CuPtLa2Mg4 (Amm2, orthorhombic), (010) surface, 6.5 Å film by mBEEF (remark: doubtful: it includes the strain energy of another functional's geometry) => specific surface energy 0.9 J/m^2
AgOF (C2/m), (010) surface, 4.8 Å film by r2SCAN => specific surface energy 0.2 J/m^2
IrMgGe (P4/nmm, tetragonal), (001) surface, 12.3 Å film by r2SCAN => specific surface energy 0.9 J/m^2
Ga4YMg2 (C2/c, monoclinic), (001) surface, 14.4 Å film by HSE06 (remark: doubtful: it includes the strain energy of another functional's geometry) => specific surface energy 0.9 J/m^2
Ag2Al (C2/c), (110) surface, 8.2 Å film by vdW-DF2 (remark: doubtful: it includes the strain energy of another functional's geometry) => specific surface energy 0.9 J/m^2
Al5CuNi2 (R3m, rhombohedral), (11-20) surface, 5.6 Å film by HSE06 (remark: doubtful: it includes the strain energy of another functional's geometry) => specific surface energy 1.3 J/m^2
GaSn2CuO4 (C2/m, monoclinic), (100) surface, 5.6 Å film by r2SCAN => specific surface energy 0.3 J/m^2
AlCdAsSe (R3m, rhombohedral), (11-20) surface, 4.1 Å film by LAK (remark: doubtful: it includes the strain energy of another functional's geometry) => specific surface energy 0.5 J/m^2
Sc4RhPd2Au (R-3m), (10-10) surface, 5.3 Å film by PBEsol => specific surface energy 1.5 J/m^2
CaLa2Pd (Pnma), (100) surface, 11.1 Å film by r²SCAN+rVV10+SOC (remark: doubtful: it includes the strain energy of another functional's geometry) => specific surface energy 1.0 J/m^2
RbK3Na2As2 (P3m1), (11-20) surface, 10.6 Å film by HSE06 => specific surface energy 0.3 J/m^2
MgIr2 (P63/mmc), (10-10) surface, 8.9 Å film by PBEsol => specific surface energy 2.0 J/m^2
Co2PtNi8 (C2/m), (001) surface, 10.7 Å film by r2SCAN => specific surface energy 2.7 J/m^2
CuAg2Au5 (I4/mmm, tetragonal), (100) surface, 4.0 Å film by EAM (force field) => specific surface energy 1.1 J/m^2
AuLaAs (P6_3/mmc, hexagonal), (11-20) surface, 6.6 Å film by SevenNet-l3i5 (machine-learned potential) => specific surface energy 0.7 J/m^2
NiCu2Sn4 (C2/m), (010) surface, 6.2 Å film by HSE12 (remark: doubtful: it includes the strain energy of another functional's geometry) => specific surface energy 1.0 J/m^2
In3Mg2 (R-3m, rhombohedral), (0001) surface, 12.2 Å film by HSE06 (remark: doubtful: it includes the strain energy of another functional's geometry) => specific surface energy 0.5 J/m^2
In5Ag (Cmmm, orthorhombic), (010) surface, 6.5 Å film by r²SCAN+D3(BJ) => specific surface energy 0.5 J/m^2
ThCr2Si2-type BaRh2As2 (I4/mmm), (101) surface, 3.8 Å film by PET-MAD-S 1.6 (machine-learned potential) => specific surface energy 1.0 J/m^2
GaRhSr (P4/nmm, tetragonal), (100) surface, 13.1 Å film by optB88-vdW (remark: doubtful: it includes the strain energy of another functional's geometry) => specific surface energy 1.1 J/m^2
Al4NiIr2Ru (P4mm, tetragonal), (110) surface, 10.5 Å film by MACE-MPA-0 (machine-learned potential) => specific surface energy 2.0 J/m^2
V3Mo (Fm-3m), (110) surface, 4.2 Å film by r²SCAN+SOC (remark: doubtful: it includes the strain energy of another functional's geometry) => specific surface energy 2.8 J/m^2
Sn2Ir3Ti2 (R3m, rhombohedral), (11-20) surface, 11.0 Å film by r2SCAN => specific surface energy 1.4 J/m^2
Ga5Co4Rh (P4/mmm, tetragonal), (110) surface, 6.1 Å film by PBEsol => specific surface energy 1.7 J/m^2